First-principles data

- Si: silicon with 2 O and 1 H added, in charge state −1, structure 3dafbf: r2SCAN energy from the start -0.41 eV